r²SCAN+rVV10 gives Cu2CdSiS4 (Pc, No. 7) a theoretical band gap E_g of 1.64 eV. When Cu2CdSiS4 (orthorhombic, Pmn21) is measured, the band gap is 2.45 eV. HSE predicts that Pb7CdTi8O24 (Pm-3m, No. 221) has a theoretical band gap E_g of 2.71 eV. HSE predicts that Sr3Si2 (P43212, No. 96) has a theoretical band gap E_g of 0.78 eV. HSE gives CuSi2P3 (Cc, No. 9) a theoretical band gap E_g of 0.97 eV.